DFT (r2SCAN) run on monoclinic HfO2 (P21/c), N on O's site next to Y on Hf's site, charge +4, at a 3-fold site of O, C1 symmetry, local vibrational mode: the 2nd highest of 3, mainly a stretch of O-N (remark: its lab check passed, but had no case like this) finished: isotopic shift in harmonic frequency on replacing the defect's ¹⁴N with ¹⁵N = -24.6 cm^-1, ¹⁶O → ¹⁸O isotope shift of the harmonic frequency for an O atom 1.28 Å from the defect N atom = -22.6 cm^-1
DFT (r2SCAN) run on elemental silicon, interstitial fluorine paired with interstitial oxygen, charge -1, Cs symmetry, local vibrational mode: the 2nd highest of 2 finished: change in harmonic vibrational frequency upon ¹⁸O labeling of the ¹⁶O atom of the defect = -10.9 cm^-1